{"formula": "Li6CuFe2O10", "sg": "P-1", "xc": "r2SCAN+U", "volume per atom [Å³/atom]": 11.4}